Relaxed structures from a DFT study of an ordered monolayer of the phosphonic acid C12H24F3O3P (R-PO(OH)2 → RPO3H* + H*, R = 12,12,12-trifluorododecyl, H* on a surface anion) on bare rutile SnO2(110)

They can include metastable forms, forms that only their symmetry keeps from distorting, and reference structures, such as a clean host or a free molecule. Many lattices were held, and may come from another functional. Learned potentials proposed many of the starting structures, and made any amorphous part.

A slab (24 C, 6 F, 48 H, 38 O, 2 P and 16 Sn atoms), relaxed in rev-vdW-DF2 with the first 24 atoms held:
134
Lattice="5.2423 3.6658 0 -3.8451 5.4987 0 0 0 48" pbc="T T F"
O 0.697 4.582 1
O 3.318 6.415 1
Sn -0.614 3.666 2.164
Sn 2.007 5.498 2.164
O 0.594 1.937 2.285
O 3.216 3.77 2.285
O -1.823 5.394 2.286
O 0.799 7.226 2.286
Sn 2.619 1.833 2.57
Sn 5.24 3.666 2.57
O 0.697 4.582 3.616
O 3.318 6.415 3.616
O 2.619 1.833 4.556
O 5.24 3.666 4.556
Sn 0.696 4.582 5.634
Sn 3.317 6.415 5.634
O 0.139 2.589 5.745
O 2.76 4.421 5.745
O -1.367 4.743 5.744
O 1.254 6.576 5.744
Sn 1.308 0.917 5.898
Sn 3.93 2.749 5.898
O 2.619 1.833 7.166
O 5.24 3.666 7.166
O -1.929 2.767 7.779
O 0.679 4.593 7.778
Sn -0.619 3.672 9.124
Sn 2.001 5.504 9.092
O 0.561 1.99 9.176
Sn 5.23 3.676 9.239
O 3.177 3.819 9.157
O -1.797 5.357 9.219
O 0.825 7.188 9.211
Sn 2.614 1.842 9.251
O 0.72 4.579 10.46
O 3.315 6.383 10.459
O 2.593 1.896 11.317
O 5.177 3.725 11.285
O -1.397 4.766 12.397
Sn -1.941 2.781 12.543
Sn 0.66 4.619 12.546
Sn 1.277 0.931 12.618
O 0.123 2.621 12.556
Sn 3.922 2.784 12.627
O 1.25 6.587 12.589
O 2.718 4.468 12.745
O -0.001 0.003 13.914
O -1.202 7.287 13.918
O 0.314 4.597 14.632
O -1.783 3.027 14.661
H -1.175 7.35 14.943
H 1.331 8.954 15.066
P -0.556 3.61 15.441
H 3.095 5.232 15.623
O 0.239 2.349 15.897
H 1.234 2.385 16.212
O 1.128 8.678 16.255
O 2.856 4.704 16.433
O 2.64 2.172 16.464
H -1.724 5.313 16.667
P 3.571 3.343 16.832
C -1.156 4.412 16.941
H -1.874 3.697 17.384
H 0.657 5.483 17.43
C -0.016 4.753 17.911
H 0.59 3.848 18.1
H -0.257 1.54 18.394
C 3.654 3.491 18.616
H 2.674 3.895 18.924
H -0.111 7.981 19.044
C -0.449 0.723 19.113
H -3.365 5.627 19.149
H -1.164 6.174 19.068
C -0.492 5.317 19.255
H 1.356 6.403 19.523
H -1.099 4.56 19.793
C 0.687 5.758 20.131
H 1.297 4.874 20.397
H 3.704 5.753 20.377
C -0.757 1.313 20.488
H 0.996 2.583 20.485
H 4.047 4.198 21.14
C 0.463 1.907 21.183
H -0.346 7.358 21.171
H 1.175 1.095 21.422
C 0.315 6.506 21.415
H 2.145 7.655 21.499
H -0.281 5.843 22.073
H -0.542 3.529 22.195
C 1.54 7.02 22.179
C 0.105 2.669 22.456
H 2.189 6.166 22.45
H 1.961 3.774 22.573
H -0.51 2.019 23.11
C 1.319 3.161 23.237
H 4.426 3.195 23.166
C 1.204 7.821 23.439
H 1.938 2.292 23.535
H -2.155 5.223 23.528
H 0.577 7.203 24.112
C -2.804 4.635 24.207
H 0.353 4.852 24.18
H -2.203 3.759 24.518
C 0.953 3.972 24.477
H 2.818 5.055 24.645
H 0.144 0.885 25.111
H 0.289 3.365 25.126
C 2.167 4.425 25.284
C -3.153 5.477 25.435
H 2.776 3.541 25.552
H -1.215 6.433 25.631
H 1.388 8.578 26.074
C -1.938 5.891 26.268
H 1.232 6.1 26.292
H -1.416 4.991 26.641
C 1.798 5.189 26.555
H -1.579 2.593 26.83
H 1.03 2.211 27.095
H 1.113 4.574 27.168
C 1.501 1.28 27.449
C 3.02 5.557 27.394
H 3.618 4.648 27.567
F -0.156 7.744 27.614
H 0.766 0.773 28.096
C -1.195 7.174 28.339
H 2.183 7.161 28.633
C 2.65 6.17 28.747
F -0.401 3.404 29.03
F -0.653 6.109 28.995
F 2.303 2.594 29.279
H 1.932 5.529 29.283
C -1.394 2.671 29.642
F -0.825 1.466 29.976
F -1.694 3.307 30.805

A slab (24 C, 6 F, 48 H, 38 O, 2 P and 16 Sn atoms), relaxed in rev-vdW-DF2 with the first 24 atoms held:
134
Lattice="5.2423 3.6658 0 -3.8451 5.4987 0 0 0 48" pbc="T T F"
O 0.697 4.582 1
O 3.318 6.415 1
Sn -0.614 3.666 2.164
Sn 2.007 5.498 2.164
O 0.594 1.937 2.285
O 3.216 3.77 2.285
O -1.823 5.394 2.286
O 0.799 7.226 2.286
Sn 2.619 1.833 2.57
Sn 5.24 3.666 2.57
O 0.697 4.582 3.616
O 3.318 6.415 3.616
O 2.619 1.833 4.556
O 5.24 3.666 4.556
Sn 0.696 4.582 5.634
Sn 3.317 6.415 5.634
O 0.139 2.589 5.745
O 2.76 4.421 5.745
O -1.367 4.743 5.744
O 1.254 6.576 5.744
Sn 1.308 0.917 5.898
Sn 3.93 2.749 5.898
O 2.619 1.833 7.166
O 5.24 3.666 7.166
O -1.93 2.771 7.78
O 0.679 4.594 7.777
Sn -0.618 3.675 9.124
Sn 2.001 5.505 9.091
O 0.558 1.99 9.175
Sn 5.231 3.676 9.239
O 3.179 3.822 9.152
O -1.796 5.361 9.222
O 0.822 7.189 9.215
Sn 2.611 1.848 9.252
O 0.729 4.572 10.458
O 3.313 6.387 10.458
O 2.578 1.92 11.317
O 5.176 3.721 11.287
O -1.379 4.787 12.367
Sn -1.95 2.799 12.539
Sn 0.663 4.616 12.546
Sn 1.271 0.932 12.614
O 0.115 2.623 12.568
Sn 3.913 2.788 12.632
O 1.236 6.587 12.583
O 2.716 4.478 12.752
O 5.236 3.667 13.914
O -1.206 7.269 13.921
O -1.842 3.215 14.585
O 0.419 4.519 14.694
H 2.616 1.837 14.947
H 1.27 8.957 15.046
P -0.625 3.606 15.438
H 2.012 4.627 15.605
O 0.08 2.3 15.92
H 1.079 2.306 16.211
O 0.999 8.637 16.238
O 2.764 4.677 16.256
O 2.506 2.143 16.456
H -1.794 5.336 16.623
P 3.434 3.332 16.78
C -1.225 4.443 16.918
H -1.947 3.73 17.359
H 0.568 5.541 17.419
C -0.102 4.804 17.897
H 0.51 3.907 18.106
H -0.384 1.611 18.315
C 3.51 3.579 18.557
H 2.539 4.017 18.841
H 3.564 2.588 19.03
C 4.663 4.467 19.04
H -1.278 6.229 19.019
H -3.501 5.697 19.076
C -0.597 5.385 19.228
H 1.23 6.507 19.492
H -1.198 4.629 19.772
C 0.571 5.856 20.104
H 3.576 5.84 20.298
C -0.884 1.4 20.413
H 0.868 2.673 20.404
H 1.195 4.984 20.38
C 0.334 2 21.105
H 3.92 4.289 21.07
H -0.485 7.453 21.128
H 1.048 1.19 21.35
C 0.184 6.609 21.381
H 2.003 7.775 21.463
H -0.408 5.945 22.041
H -0.677 3.624 22.107
C 1.401 7.14 22.145
C -0.028 2.768 22.373
H 2.057 6.293 22.423
H 1.825 3.879 22.493
H -0.643 2.119 23.03
H 4.278 3.317 23.119
C 1.183 3.266 23.156
C 1.055 7.945 23.399
H 1.803 2.401 23.461
H -2.305 5.35 23.496
H 0.209 4.96 24.088
H 0.425 7.329 24.071
C -2.958 4.763 24.173
C 0.808 4.081 24.392
H -2.358 3.889 24.491
H 2.671 5.165 24.569
H 0.14 3.475 25.038
H -0.017 1.015 25.067
C 2.015 4.539 25.207
C -3.316 5.609 25.397
H 2.621 3.657 25.488
H -1.38 6.565 25.602
H 1.221 8.711 26.033
C -2.107 6.026 26.237
H 1.066 6.22 26.193
C 1.634 5.313 26.468
H -1.586 5.13 26.619
H -1.745 2.718 26.74
H 0.85 2.349 27.044
H 0.946 4.702 27.083
C 2.848 5.694 27.312
C 1.324 1.423 27.409
H 3.443 4.788 27.508
F -0.33 7.877 27.569
H 0.588 0.919 28.057
C 2.467 1.833 28.3
H 1.997 7.321 28.509
C 2.467 6.334 28.648
F -0.589 3.581 28.926
F -0.848 6.283 28.989
F 2.116 2.779 29.211
H 1.747 5.703 29.194
C -1.584 2.858 29.548
F -1.015 1.663 29.911
F -1.893 3.518 30.695

A slab (24 C, 6 F, 48 H, 38 O, 2 P and 16 Sn atoms), relaxed in rev-vdW-DF2 with the first 24 atoms held:
134
Lattice="5.2423 3.6658 0 -3.8451 5.4987 0 0 0 48" pbc="T T F"
O 0.697 4.582 1
O 3.318 6.415 1
Sn -0.614 3.666 2.164
Sn 2.007 5.498 2.164
O 0.594 1.937 2.285
O 3.216 3.77 2.285
O -1.823 5.394 2.286
O 0.799 7.226 2.286
Sn 2.619 1.833 2.57
Sn 5.24 3.666 2.57
O 0.697 4.582 3.616
O 3.318 6.415 3.616
O 2.619 1.833 4.556
O 5.24 3.666 4.556
Sn 0.696 4.582 5.634
Sn 3.317 6.415 5.634
O 0.139 2.589 5.745
O 2.76 4.421 5.745
O -1.367 4.743 5.744
O 1.254 6.576 5.744
Sn 1.308 0.917 5.898
Sn 3.93 2.749 5.898
O 2.619 1.833 7.166
O 5.24 3.666 7.166
O -1.936 2.777 7.781
O 0.673 4.603 7.78
Sn -0.625 3.678 9.127
O 3.174 3.824 9.139
Sn 2 5.51 9.094
Sn 2.608 1.851 9.249
O 0.557 1.996 9.161
Sn 5.225 3.685 9.238
O -1.801 5.364 9.23
O 0.821 7.194 9.232
O 0.726 4.571 10.456
O 3.323 6.37 10.467
O 2.566 1.935 11.317
O 5.153 3.764 11.283
O -1.411 4.773 12.32
Sn 0.65 4.631 12.533
Sn 1.272 0.936 12.616
O 0.131 2.636 12.609
Sn -1.944 2.792 12.563
Sn 3.915 2.799 12.621
O 1.243 6.601 12.561
O 2.703 4.47 12.763
O 1.405 9.148 13.908
O -1.176 7.252 13.974
H -0.696 6.538 14.479
O 0.139 4.802 14.584
O -1.805 3.091 14.664
H 1.303 8.909 15.058
P -0.539 3.665 15.436
H 3.152 5.332 15.484
O 0.354 2.491 15.779
O 2.746 4.546 15.963
O 1.047 8.593 16.224
H 1.574 2.399 16.329
H -1.792 5.306 16.682
O 2.535 2.26 16.836
P 3.522 3.456 16.788
C -1.134 4.466 16.95
H 0.656 5.638 17.269
H -1.768 3.717 17.463
C 0.03 4.931 17.842
H 0.672 4.062 18.078
H 0.046 1.762 18.186
C 3.661 4.008 18.494
H 2.793 4.674 18.635
C -0.303 1.043 18.947
H -1.091 6.435 18.916
H 3.47 3.122 19.122
H -3.341 5.797 19.059
C -0.405 5.604 19.152
H 1.4 6.788 19.279
H -0.975 4.887 19.776
C 0.8 6.132 19.945
H -1.278 2.586 20.094
H 1.461 5.285 20.21
C -0.568 1.755 20.274
H 1.25 2.93 20.282
C 0.672 2.289 20.977
H 4.15 4.726 20.961
H -0.194 7.757 20.993
H 1.338 1.445 21.239
C 0.466 6.901 21.227
H -2.93 4.365 21.269
H -0.121 6.251 21.906
H -0.309 3.946 21.955
C 1.709 7.411 21.963
C 0.32 3.079 22.234
H 2.352 6.552 22.237
H 2.188 4.163 22.359
H -0.313 2.451 22.892
H 4.633 3.615 22.935
C 1.534 3.561 23.021
C 1.392 8.23 23.218
H 2.141 2.688 23.332
H -1.946 5.597 23.312
H 0.576 5.269 23.942
H 0.75 7.632 23.894
C -2.611 5.026 23.99
H -2.029 4.142 24.315
C 1.164 4.384 24.252
H 3.038 5.448 24.428
H 0.357 1.299 24.868
H 0.486 3.789 24.898
C 2.374 4.83 25.067
C -2.959 5.886 25.207
H 2.971 3.943 25.349
H -1.008 6.81 25.418
H -3.677 5.34 25.843
H 1.443 6.522 26.048
C -1.748 6.289 26.053
C 2 5.61 26.326
H -1.246 5.388 26.447
H -1.367 2.994 26.594
H 1.226 2.631 26.835
H 1.306 5.007 26.941
C 1.688 1.704 27.213
C 3.219 5.979 27.168
H 3.804 5.067 27.366
F 0.042 8.144 27.374
H 0.944 1.216 27.864
C 2.832 2.113 28.104
H 2.38 7.615 28.362
C 2.845 6.626 28.504
F -0.207 3.87 28.766
F -0.494 6.565 28.804
F 2.484 3.069 29.007
H 2.125 6 29.055
C -1.2 3.15 29.395
F -0.629 1.954 29.758
F -1.501 3.813 30.543

A slab (24 C, 6 F, 48 H, 54 O, 2 P and 24 Sn atoms), relaxed in rev-vdW-DF2 with the first 36 atoms held:
158
Lattice="-9.0874 1.8329 0 1.2239 -7.3316 0 0 0 48" pbc="T T F"
O -0.701 -4.583 1
O -7.167 -0.917 1
O -4.546 0.916 1
Sn -2.011 -5.499 2.164
Sn 0.61 -3.666 2.164
Sn -5.856 0 2.164
O -5.841 -5.604 2.286
O -3.22 -3.771 2.286
O -7.269 -3.562 2.285
O -0.599 -1.938 2.286
O -4.648 -1.729 2.285
O -2.027 0.104 2.285
Sn -5.245 -3.666 2.57
Sn -2.623 -1.833 2.57
Sn -0.002 0 2.57
O -0.701 -4.583 3.616
O -7.167 -0.917 3.616
O -4.546 0.916 3.616
O -5.245 -3.666 4.556
O -2.624 -1.833 4.556
O -0.003 0 4.556
Sn -0.701 -4.582 5.634
Sn -7.167 -0.917 5.634
Sn -4.546 0.916 5.634
O -1.258 -6.576 5.745
O -2.765 -4.422 5.744
O -7.725 -2.91 5.745
O -0.144 -2.589 5.744
O -5.103 -1.077 5.745
O -6.61 1.077 5.744
Sn -6.555 -4.582 5.898
Sn -3.934 -2.749 5.898
Sn -1.313 -0.916 5.898
O -5.245 -3.666 7.166
O -2.623 -1.833 7.166
O -0.002 0 7.166
O -0.702 -4.582 7.776
O -7.16 -0.93 7.777
O -4.536 0.91 7.775
Sn -2.005 -5.499 9.111
Sn 0.612 -3.67 9.107
Sn -5.853 -0.006 9.094
O -5.805 -5.654 9.165
O -3.188 -3.815 9.201
Sn -5.245 -3.676 9.248
O -7.297 -3.52 9.189
O -0.562 -1.985 9.17
Sn -2.614 -1.834 9.242
O -4.675 -1.692 9.224
O -2.052 0.149 9.19
Sn -9.083 1.828 9.253
O -3.34 -6.41 10.441
O -0.688 -4.579 10.456
O -7.172 -0.903 10.461
O -5.273 -3.7 11.315
O -2.575 -1.833 11.299
O -9.031 1.774 11.302
O -1.242 -6.611 12.449
O -2.747 -4.429 12.476
Sn -3.925 -2.75 12.548
O -5.089 -1.069 12.538
Sn -7.152 -0.943 12.54
Sn -4.515 0.906 12.515
Sn -0.676 -4.628 12.552
O -7.71 -2.933 12.558
O -0.126 -2.641 12.643
Sn -6.557 -4.622 12.686
Sn -1.268 -0.93 12.654
O -6.568 1.045 12.693
O -2.68 -1.807 13.948
O -5.211 -3.613 13.961
O -0.008 -0.009 13.974
O -3.073 -6.242 14.616
O -0.902 -4.803 14.632
O -7.09 -1.128 14.597
H -4.615 -3.93 14.718
H -2.558 -2.462 14.713
H -8.751 1.146 15.053
P -2.25 -5.096 15.363
O -3.116 -3.846 15.522
H -5.362 0.53 15.638
P -7.327 -0.444 15.944
O -8.52 0.539 15.966
H -1.643 0.017 16.445
O -6.003 0.286 16.393
H -6.053 -3.013 16.475
H -3.313 -0.565 16.485
H 0.596 -4.11 16.781
C -1.884 -5.797 16.984
C -2.592 0.091 17.004
C -7.635 -1.701 17.175
C -6.434 -2.619 17.433
H -1.173 -5.109 17.473
H -2.827 -5.717 17.553
H -5.159 -5.054 17.818
H -7.584 -4.398 17.841
H -1.159 -2.091 17.894
H -5.61 -2.034 17.881
H -2.863 -2.495 18.122
H -7.965 -1.2 18.102
C -6.818 -3.78 18.35
C -2.394 -0.403 18.44
C -2.035 -1.887 18.538
C -5.64 -4.672 18.735
H -1.604 0.199 18.929
H -3.318 -0.214 19.021
H -5.712 0.122 19.057
H -8.09 0.921 19.083
H -4.874 -4.072 19.266
H -7.297 -3.382 19.268
H -0.594 -4.087 19.462
C -6.071 -5.848 19.611
H -2.301 -4.404 19.794
C -1.738 -2.319 19.976
C -6.159 0.531 19.983
C -1.431 -3.809 20.134
H -5.081 -2.051 20.366
H -0.883 -1.729 20.363
H -7.432 -1.174 20.386
H -4.128 -6.236 20.491
H -6.545 -5.463 20.537
H -2.597 -2.057 20.624
C -6.618 -0.613 20.887
H 0.064 -5.974 21.063
C -5.505 -1.587 21.277
H -1.639 -6.282 21.42
C -1.071 -4.197 21.568
C -0.764 -5.684 21.741
H -6.805 -3.251 21.742
H -4.424 -4.117 21.821
H -4.679 -1.026 21.753
H -7.068 -0.195 21.808
H -0.201 -3.602 21.9
H -1.899 -3.917 22.244
C -5.996 -2.674 22.232
C -4.899 -3.635 22.695
H -0.567 -0.553 22.669
H -6.216 -5.325 23.097
H -6.455 -2.193 23.117
H -2.276 -0.785 23.055
F -3.729 -6.296 23.194
C -0.397 -6.057 23.178
H -4.107 -3.071 23.221
C -1.372 -0.223 23.352
H 0.502 -5.49 23.486
C -5.468 -4.709 23.625
H -1.205 -5.736 23.858
C -4.44 -5.655 24.185
F 0.328 -2.472 24.175
H -5.971 -4.242 24.489
F -1.777 -2.838 24.695
C -1.003 -0.58 24.794
F -6.234 0.693 24.946
F -3.52 -5.027 24.975
C -0.698 -2.042 24.985
H -0.113 -0.022 25.127
H -1.825 -0.328 25.483
F -0.329 -2.333 26.267

A slab (24 C, 6 F, 48 H, 54 O, 2 P and 24 Sn atoms), relaxed in rev-vdW-DF2 with the first 36 atoms held:
158
Lattice="7.8635 5.4987 0 -3.8451 5.4987 0 0 0 48" pbc="T T F"
O 0.697 4.582 1
O 3.318 6.415 1
O 5.939 8.248 1
Sn -0.614 3.666 2.164
Sn 2.007 5.498 2.164
Sn 4.628 7.331 2.164
O 0.594 1.937 2.285
O 3.216 3.77 2.285
O -1.823 5.394 2.286
O 5.837 5.603 2.285
O 0.799 7.226 2.286
O 3.42 9.059 2.286
Sn 2.619 1.833 2.57
Sn 5.24 3.666 2.57
Sn 7.861 5.499 2.57
O 0.697 4.582 3.616
O 3.318 6.415 3.616
O 5.939 8.248 3.616
O 2.619 1.833 4.556
O 5.24 3.666 4.556
O 7.861 5.499 4.556
Sn 0.696 4.582 5.634
Sn 3.317 6.415 5.634
Sn 5.939 8.248 5.634
O 0.139 2.589 5.745
O 2.76 4.421 5.745
O -1.367 4.743 5.744
O 5.381 6.254 5.745
O 1.254 6.576 5.744
O 3.875 8.409 5.744
Sn 1.308 0.917 5.898
Sn 3.929 2.749 5.898
Sn 6.551 4.582 5.898
O 2.619 1.833 7.166
O 5.24 3.666 7.166
O 7.861 5.499 7.166
O -1.921 2.749 7.777
O 0.698 4.581 7.776
O 3.315 6.41 7.774
Sn -0.616 3.663 9.109
Sn 2.006 5.497 9.108
Sn 4.632 7.333 9.093
Sn 2.613 1.827 9.244
O 0.558 1.979 9.178
O 3.19 3.813 9.217
O -1.794 5.344 9.177
O 5.806 5.65 9.183
O 0.829 7.186 9.211
O 3.455 9.015 9.171
Sn 1.404 9.167 9.246
Sn 7.861 5.497 9.255
O 0.687 4.578 10.443
O 3.328 6.437 10.441
O 5.929 8.242 10.472
O -1.267 7.294 11.297
O 1.454 9.184 11.312
O 4.017 10.977 11.309
O 2.771 4.421 12.41
Sn 3.92 2.749 12.525
Sn 0.715 4.558 12.53
Sn 3.312 6.401 12.513
O 1.248 6.571 12.466
O 0.157 2.582 12.551
Sn -1.902 2.73 12.562
O -1.335 4.723 12.589
O 5.363 6.244 12.654
Sn -2.547 6.378 12.679
O 3.892 8.371 12.692
Sn 2.739 10.083 12.687
O 2.62 1.91 13.941
O 5.159 3.671 13.956
O -3.829 5.475 13.985
O -1.689 2.795 14.625
O 0.963 4.675 14.605
O 3.028 6.255 14.611
H -0.62 7.077 14.698
H 1.43 8.512 14.71
H 4.348 10.288 15.102
P 1.672 5.849 15.344
O 0.769 7.07 15.508
H 4.088 6.796 15.649
P 5.479 8.472 15.975
O 4.532 9.701 16.02
H 4.025 4.415 16.147
O 4.695 7.168 16.379
H 0.483 1.987 16.473
H 2.924 3.235 16.854
C 3.339 4.248 16.993
C 2.216 5.293 16.967
H -0.658 4.106 17.097
C -1.167 3.142 17.274
H -0.702 1.018 17.36
C -0.165 1.983 17.369
H 1.32 4.954 17.514
H 2.546 6.221 17.466
H 2.071 8.892 17.5
H -1.482 6.425 17.924
H -1.738 3.251 18.215
C 4.139 4.336 18.295
H 4.56 5.356 18.375
H 0.999 7.793 18.381
C 1.425 8.815 18.395
C 0.68 2.086 18.641
H 1.216 3.053 18.658
H -2.691 5.482 18.811
C -2.154 6.451 18.806
H 3.988 7.886 18.936
H 3.458 4.217 19.161
H 0.322 5.36 19.405
H 0.008 2.102 19.521
H 2.76 10.001 19.615
C 2.276 9.004 19.65
C 3.344 7.927 19.835
H 2.852 6.935 19.898
C -1.321 6.594 20.081
H -0.777 7.557 20.053
C -0.322 5.46 20.3
H -0.869 4.5 20.392
H 5.899 6.931 20.481
H 1.62 9.019 20.544
H 2.194 4.369 20.937
H -1.997 6.654 20.957
H 4.737 9.105 21.004
C 4.198 8.139 21.084
C 5.205 7.017 21.341
H 4.669 6.048 21.391
H 1.144 6.592 21.419
C 0.557 5.66 21.534
C 1.507 4.493 21.798
H 0.924 3.552 21.855
H 3.536 8.237 21.965
H -0.131 0.54 22.095
H -0.083 5.812 22.42
H 4.001 3.416 22.517
H -1.337 2.704 22.577
C 5.998 7.231 22.629
C 7.007 6.121 22.925
H 6.492 5.145 22.983
H 2.888 5.613 23.029
C 2.319 4.666 23.08
C 3.281 3.51 23.35
H 2.725 2.555 23.388
H 5.292 7.324 23.476
F -2.01 5.143 23.624
H 1.627 4.779 23.935
F 2.068 7.878 24.006
C -0.112 0.892 24.235
H 0.443 1.844 24.18
H 4.646 4.631 24.632
C -2.964 5.321 24.602
C 4.039 3.71 24.664
F 4.31 9.598 24.787
C 1.127 8.074 24.991
H 7.046 6.476 25.079
F 0.465 6.882 25.135
H 3.34 3.807 25.511
F -2.292 5.616 25.753
F 1.815 8.286 26.152

A slab (24 C, 6 F, 48 H, 54 O, 2 P and 24 Sn atoms), relaxed in rev-vdW-DF2 with the first 36 atoms held:
158
Lattice="7.8635 5.4987 0 -3.8451 5.4987 0 0 0 48" pbc="T T F"
O 0.697 4.582 1
O 3.318 6.415 1
O 5.939 8.248 1
Sn -0.614 3.666 2.164
Sn 2.007 5.498 2.164
Sn 4.628 7.331 2.164
O 0.594 1.937 2.285
O 3.216 3.77 2.285
O -1.823 5.394 2.286
O 5.837 5.603 2.285
O 0.799 7.226 2.286
O 3.42 9.059 2.286
Sn 2.619 1.833 2.57
Sn 5.24 3.666 2.57
Sn 7.861 5.499 2.57
O 0.697 4.582 3.616
O 3.318 6.415 3.616
O 5.939 8.248 3.616
O 2.619 1.833 4.556
O 5.24 3.666 4.556
O 7.861 5.499 4.556
Sn 0.696 4.582 5.634
Sn 3.317 6.415 5.634
Sn 5.939 8.248 5.634
O 0.139 2.589 5.745
O 2.76 4.421 5.745
O -1.367 4.743 5.744
O 5.381 6.254 5.745
O 1.254 6.576 5.744
O 3.875 8.409 5.744
Sn 1.308 0.917 5.898
Sn 3.929 2.749 5.898
Sn 6.551 4.582 5.898
O 2.619 1.833 7.166
O 5.24 3.666 7.166
O 7.861 5.499 7.166
O -1.92 2.745 7.775
O 0.696 4.574 7.775
O 3.321 6.41 7.776
Sn -0.613 3.665 9.108
Sn 2.009 5.497 9.097
Sn 4.625 7.327 9.102
O 0.568 1.978 9.222
O 3.186 3.816 9.183
O -1.791 5.353 9.206
O 5.801 5.643 9.192
O 0.834 7.179 9.164
O 3.448 9.009 9.172
Sn 4.012 10.99 9.241
Sn -1.217 7.334 9.251
Sn 1.395 9.159 9.254
O 0.706 4.601 10.447
O 5.92 8.252 10.438
O 3.305 6.414 10.47
O -1.156 7.348 11.316
O 1.401 9.126 11.309
O 3.995 10.95 11.296
O 0.144 2.575 12.403
Sn 1.313 0.917 12.532
Sn 0.701 4.546 12.525
O -1.359 4.738 12.477
O 5.398 6.252 12.544
Sn 5.949 8.231 12.516
O 2.75 4.399 12.62
Sn 3.34 6.384 12.558
O 3.897 8.378 12.618
O 1.268 6.524 12.703
Sn 0.129 8.243 12.71
Sn 2.697 10.05 12.656
O 0.008 0.068 13.937
O 2.539 1.847 13.966
O 5.259 3.69 13.985
O -1.69 2.85 14.579
O 3.467 6.33 14.638
O 0.454 4.327 14.65
H -3.253 5.218 14.691
H -1.19 6.679 14.718
H 2.074 8.811 15.129
P -0.943 3.983 15.343
O -1.771 5.256 15.493
H 1.062 5.534 15.45
P 2.782 6.895 15.884
O 1.296 6.37 15.992
O 2.691 8.443 15.961
H -0.414 1.254 16.331
H 3.915 4.287 16.502
H 1.136 2.011 16.711
C 0.084 1.938 17.04
C -0.59 3.313 16.978
H 4.754 6.593 17.161
C 3.699 6.295 17.301
C 3.561 4.771 17.431
H -1.585 3.273 17.459
H -0.016 4.081 17.529
H 2.49 4.514 17.533
H 4.249 10.288 17.839
H 0.447 7.664 17.917
H 3.314 6.809 18.2
H -2.109 5.557 18.354
C 0.008 1.352 18.454
H 5.411 4.365 18.475
C 4.326 4.209 18.627
C -3.185 5.476 18.596
H 6.807 6.779 18.753
C 0.204 8.22 18.841
H 2.964 2.571 19.009
H 0.472 2.056 19.174
H 1.063 5.595 19.296
H 4.802 8.32 19.384
H 4.049 4.771 19.541
H 2.064 7.835 19.876
H -1.604 3.617 19.992
C -3.365 4.875 19.992
C 0.982 7.636 20.017
C 0.768 6.136 20.217
C 5.171 9.012 20.168
H 3.417 10.278 20.213
H -0.313 5.933 20.356
H 1.667 3.521 20.778
H -2.965 5.577 20.752
H 0.703 8.171 20.948
H 5.298 6.325 20.965
H 2.626 5.804 21.272
C 1.546 5.593 21.413
H -1.126 1.674 21.541
C 4.94 8.384 21.544
C 1.352 4.1 21.669
C 5.654 7.044 21.731
H 3.854 8.245 21.707
H 0.275 3.89 21.815
H 1.249 6.151 22.319
H 5.276 9.087 22.328
H 2.149 1.518 22.367
H 5.758 4.381 22.551
H 3.214 3.791 22.721
C 2.132 3.623 22.893
C 5.444 6.449 23.123
C 1.894 2.153 23.236
H 7.205 5.174 23.194
C 6.112 5.088 23.323
H 4.359 6.352 23.315
H 0.821 1.994 23.447
H 1.854 4.248 23.763
F -1.117 4.902 23.864
H 5.819 7.159 23.884
F 2.196 7.749 24
H -0.04 7.31 24.224
C -1.114 7.224 24.444
C 5.797 4.526 24.713
H 4.706 4.438 24.852
C -1.36 5.807 24.877
C 2.537 8.664 24.981
F 3.898 8.661 25.037
H 2.516 2.365 25.317
F -2.655 5.607 25.274
H 6.173 5.196 25.504
F -0.562 5.436 25.921
F 2.088 8.139 26.162

A slab (12 C, 3 F, 24 H, 35 O, 1 P and 16 Sn atoms), relaxed in rev-vdW-DF2 with the first 24 atoms held:
91
Lattice="5.2423 3.6658 0 -3.8451 5.4987 0 0 0 48" pbc="T T F"
O 0.697 4.582 1
O 3.318 6.415 1
Sn -0.614 3.666 2.164
Sn 2.007 5.498 2.164
O 0.594 1.937 2.285
O 3.216 3.77 2.285
O -1.823 5.394 2.286
O 0.799 7.226 2.286
Sn 2.619 1.833 2.57
Sn 5.24 3.666 2.57
O 0.697 4.582 3.616
O 3.318 6.415 3.616
O 2.619 1.833 4.556
O 5.24 3.666 4.556
Sn 0.696 4.582 5.634
Sn 3.317 6.415 5.634
O 0.139 2.589 5.745
O 2.76 4.421 5.745
O -1.367 4.743 5.744
O 1.254 6.576 5.744
Sn 1.308 0.917 5.898
Sn 3.93 2.749 5.898
O 2.619 1.833 7.166
O 5.24 3.666 7.166
O -1.913 2.757 7.781
O 0.686 4.573 7.781
Sn -0.614 3.665 9.139
Sn 2.008 5.498 9.088
Sn 2.626 1.837 9.241
O 0.566 1.977 9.22
O 3.185 3.815 9.165
O -1.792 5.352 9.217
O 0.831 7.181 9.163
Sn 1.391 9.159 9.242
O 0.721 4.599 10.461
O 3.292 6.401 10.462
O -1.177 7.361 11.299
O 1.356 9.124 11.302
O 0.143 2.576 12.398
O -1.365 4.745 12.446
Sn 1.309 0.921 12.524
Sn -1.908 2.736 12.554
Sn 0.708 4.556 12.553
O 2.771 4.413 12.663
O 1.272 6.546 12.681
Sn 0.1 8.226 12.688
O 0.018 0.074 13.958
O 2.549 1.841 13.955
O -1.682 2.91 14.612
O 0.48 4.363 14.604
H -3.207 5.243 14.698
H -1.203 6.628 14.695
P -0.88 4.055 15.321
O -1.732 5.33 15.452
H 0.763 1.816 16.333
H 3.705 4.512 16.413
C -0.463 3.504 16.979
H 1.665 8.43 17.141
C 0.092 2.088 17.164
H 0.26 4.264 17.323
C 4.254 4.685 17.358
H -0.674 7.546 17.503
H -1.379 3.646 17.58
C 0.998 8.881 17.899
H 0.727 2.097 18.069
H 3.506 5.067 18.084
H 1.149 6.055 18.218
C -0.038 7.857 18.355
H -3.595 5.458 18.764
H -1.189 5.422 18.984
C 0.604 6.626 18.997
H 3.125 2.833 19.089
H 0.906 3.985 19.565
C -0.399 5.715 19.7
H 1.367 6.954 19.725
H -1.445 3.173 19.903
C 0.234 4.461 20.307
H -0.909 6.285 20.5
H 0.501 1.713 20.686
H 3.404 4.52 20.729
C -0.809 3.447 20.767
H 0.876 4.75 21.161
C -0.229 2.17 21.378
H -1.484 3.924 21.499
C 3.889 4.837 21.668
F 1.485 8.426 21.695
H 0.317 2.407 22.307
H 3.111 5.299 22.3
C 4.333 3.588 22.375
F 3.304 2.689 22.512
F 4.817 3.83 23.628
